Computed values

We ran SG4 on NiCu7 (I4/mmm) and found that its N(E) within ~0.2 eV of E<sub>F</sub> is 0.388 states/eV per atom, its shear modulus (VRH average) is 64.35 GPa, its isotropic Young's modulus in the Voigt–Reuss–Hill (VRH) scheme is 171.7 GPa, its C11 is 218.4 GPa, its C12 is 145.0 GPa and its C13 is 153.6 GPa.
When hexagonal Hf2 In1 P1 (P6<sub>3</sub>/mmc) (+0.75% (0001) biaxial strain) is calculated with PBEsol, the N(E) within ~0.2 eV of E<sub>F</sub> is 0.297 states/eV per atom, the strain energy E<sub>s</sub> is 1.032 meV atom⁻¹ and the ⟨σ<sub>∥</sub>⟩ (tension positive) is 1.170 GPa.
When trigonal Al6 Cu1 Ir3 (P3m1) (+2% (0001) biaxial strain) is calculated with PBEsol, the N(E) within ~0.2 eV of E<sub>F</sub> is 0.436 states/eV per atom, the strain energy E<sub>s</sub> is 10.85 meV atom⁻¹ and the ⟨σ<sub>∥</sub>⟩ (tension positive) is 5.610 GPa.
We ran WC on tetragonal Au1 Ga2 La1 Rh1 (P4/nmm) and found that its N(E) within ~0.2 eV of E<sub>F</sub> is 0.787 states/eV per atom.
When tetragonal Ag1 Ga2 Pd1 (P4/mmm) (fixed PdCuGa<sub>2</sub> cell) is calculated with r2SCAN, the N(E) within ~0.2 eV of E<sub>F</sub> is 0.241 states/eV per atom and the mean Fermi speed is 10.35 10⁵ m/s.
We ran HSE06 on hexagonal Al3 Ti4 (P6/mmm) (ε_[11-20] = +1%, uniaxial) and found that its N(E) within ~0.2 eV of E<sub>F</sub> is 0.395 states/eV per atom, its strain energy E<sub>s</sub> is 1.294 meV atom⁻¹ and its tension-positive uniaxial stress is 2.506 GPa.
When tetragonal As1 Ca1 Cu1 F1 (P4/nmm) (ε_[100] = -1%, uniaxial) is calculated with PBEsol, the N(E) within ~0.2 eV of E<sub>F</sub> is 0.355 states/eV per atom, the strain energy E<sub>s</sub> is 0.259 meV atom⁻¹ and the tension-positive uniaxial stress is -0.771 GPa.
We ran HSE06 on Hf2V (C2/m) and found that its N(E) within ~0.2 eV of E<sub>F</sub> is 0.537 states/eV per atom.
When trigonal Fe2 Mn3 Pt1 (P-3m1) (-3.6% (0001) biaxial strain) is calculated with PBEsol, the N(E) within ~0.2 eV of E<sub>F</sub> is 0.904 states/eV per atom, the DOS spin polarization near E<sub>F</sub> is 66.10 %, the maximum atom-resolved spin moment is 2.503 Bohr magnetons and the ⟨σ<sub>∥</sub>⟩ (tension positive) is -18.79 GPa.
We ran rev-vdW-DF2 on tetragonal As4 W3 (I4/mmm) and found that its N(E) within ~0.2 eV of E<sub>F</sub> is 0.558 states/eV per atom.
When tetragonal Cu1 Ni5 (P4/mmm) is calculated with SCAN, the N(E) within ~0.2 eV of E<sub>F</sub> is 1.080 states/eV per atom, the DOS spin polarization near E<sub>F</sub> is -74.36 % and the maximum atom-resolved spin moment is 0.784 Bohr magnetons.
We ran LDA (VWN) on orthorhombic C2 N1 Ti3 (Immm) and found that its N(E) within ~0.2 eV of E<sub>F</sub> is 0.272 states/eV per atom.
We ran PBEsol on Co4Rh (I4/m) (at 4 GPa) and found that its N(E) within ~0.2 eV of E<sub>F</sub> is 1.362 states/eV per atom, its DOS spin polarization near E<sub>F</sub> is -41.86 %, its maximum atom-resolved spin moment is 1.672 Bohr magnetons, its magnetocrystalline anisotropy energy (positive for an easy axis) is -0.016 meV atom⁻¹, its volumetric magnetocrystalline anisotropy K<sub>mc</sub> (positive for easy axis, negative for easy plane) is -0.233 MJ/m³ and its m<sub>L</sub> (most magnetic element) is 0.072 Bohr magnetons.
We ran HSEsol on Sc2C (P-3m1) (-2.25% biaxial strain in the (0001) plane, other dimensions held) and found that its N(E) within ~0.2 eV of E<sub>F</sub> is 0.499 states/eV per atom, its mean Fermi speed is 2.742 10⁵ m/s, its strain energy E<sub>s</sub> is 15.62 meV atom⁻¹ and its ⟨σ<sub>∥</sub>⟩ (tension positive) is -6.713 GPa.
When TiPt2SSe5 (P3m1) (+3% biaxial strain in the (0001) plane) is calculated with rev-vdW-DF2, the N(E) within ~0.2 eV of E<sub>F</sub> is 0.312 states/eV per atom, the strain energy E<sub>s</sub> is 17.02 meV atom⁻¹ and the ⟨σ<sub>∥</sub>⟩ (tension positive) is 4.353 GPa.
When cubic Laves phase NbCo<sub>2</sub> is calculated with r²SCAN-L, the N(E) within ~0.2 eV of E<sub>F</sub> is 1.603 states/eV per atom.